Simulation summary

HSE gives RbSiI3 [R3m] a calculated E_g^dir of 0.54 eV. r²SCAN+rVV10 gives cubic yttrium oxychloride [P2₁3, cubic] a calculated E_g^dir of 5.77 eV. HSE gives CaSO4 [R3m] a calculated E_g^dir of 8.19 eV. r²SCAN+rVV10 predicts that ReF4 [Cmce] has a calculated E_g^dir of 1.70 eV. HSE gives hexagonal LiScBr₂ [P6₃/mmc, hexagonal] a calculated E_g^dir of 1.18 eV. PBE0 predicts that hexagonal CaThF₆ [P-6, hexagonal] has a calculated E_g^dir of 10.26 eV, a volumetric mass density of 5.32 g/cm3 and an energy relative to competing phases of 15 meV per atom. HSE predicts that monoclinic Pb₃(CO₃)₂F₂ [Cm, monoclinic] has a calculated E_g^dir of 5.30 eV. r²SCAN+rVV10 gives monoclinic Cu₂(CO₃)Br₂ [C2, monoclinic] a calculated E_g^dir of 0.66 eV. GGA-PBE gives monoclinic TlAlSe₂ [C2/c, monoclinic] a calculated E_g^dir of 1.76 eV. r²SCAN+U predicts that orthorhombic Cs₃FeO₄ [Pba2, orthorhombic] has a calculated E_g^dir of 0.92 eV. HSE gives rhombohedral lutetium oxychloride [R-3m, rhombohedral] a calculated E_g^dir of 6.36 eV. GGA-PBE gives orthorhombic Li₂Cu₂HfS₄ [Pma2, orthorhombic] a calculated E_g^dir of 2.22 eV. r²SCANh predicts that tetragonal Li₂CaAs₂ [I4/mmm, tetragonal] has a calculated E_g^dir of 1.12 eV and a volumetric mass density of 3.55 g/cm3. HSE gives orthorhombic RbGaH₂ [Cmcm, orthorhombic] a calculated E_g^dir of 1.60 eV, a volumetric mass density of 3.19 g/cm3 and an energy relative to competing phases of -34 meV per atom. HSE predicts that Cs3Pb3Bi [R3c] has a calculated E_g^dir of 1.41 eV. r²SCAN predicts that orthorhombic Ca₂CoTcO₅ [Pnma, orthorhombic] has a calculated E_g^dir of 0.66 eV.